## alpha-aluminum oxide in No. 167, Cl on the O site paired with Zn on the Al site
r2SCAN meta-GGA results
binding energy E_b for Cl_O^{+} + Zn_Al^{+} ⇌ (Cl_O–Zn_Al)^{2+} (positive means attraction): 0.05 eV
binding energy E_b for Cl_O^{+} + Zn_Al^{0} ⇌ (Cl_O–Zn_Al)^{+} (positive means attraction): 0.50 eV
binding energy E_b for Cl_O^{+} + Zn_Al^{-} ⇌ (Cl_O–Zn_Al)^{0} (positive means attraction): 1.04 eV